Calculated properties

H_i near the interfaces of the HfO2/SiO2/Si(110) stack, Δz = 3.4 Å into Si from interface 1 (top (110) face, Si against SiO2), 2 Si bonded in the +1 state, 1 Si in the -1 state; r2SCAN (remark: one site in one model; its depth differs with its charge; the same calculation in HSE06 missed its lab check); transition level above valence band of Si (+1/-1) 0.63 eV